compound	space group	method	electron mobility at n = 10¹⁹ cm⁻³ and 600 K (AMSET) [cm² V⁻¹ s⁻¹]
rhombohedral ordered Cd0.8Zn0.2Te	R3m, rhombohedral	AMSET without the carriers' screening of phonons (r2SCAN's bands fitted to HSE06's, with spin-orbit coupling)	144
tetragonal Ag2BeSiTe4	I-4, tetragonal	AMSET without the carriers' screening of phonons (r2SCAN's bands fitted to HSE06's, with spin-orbit coupling)	49
orthorhombic Cu2CdSiTe2Se2	Fmm2, orthorhombic	AMSET without the carriers' screening of phonons (r2SCAN's bands fitted to HSE06's, with spin-orbit coupling)	130
monoclinic ordered AgGaSe1.5S0.5	C2, monoclinic	AMSET without the carriers' screening of phonons (r2SCAN's bands fitted to HSE06's, with spin-orbit coupling)	113
monoclinic ordered AgInTe1.5S0.5	C2, monoclinic	AMSET without the carriers' screening of phonons (r2SCAN's bands fitted to HSE06's, with spin-orbit coupling)	193
rhombohedral AlSiP	R3m, rhombohedral	AMSET without the carriers' screening of phonons (r2SCAN's bands fitted to HSE06's, with spin-orbit coupling)	92
monoclinic ordered AgGaTe0.5Se1.5	C2, monoclinic	AMSET without the carriers' screening of phonons (r2SCAN's bands fitted to HSE06's, with spin-orbit coupling)	178
chalcopyrite silver indium ditelluride	-	AMSET without the carriers' screening of phonons (r2SCAN's bands fitted to HSE06's, with spin-orbit coupling)	279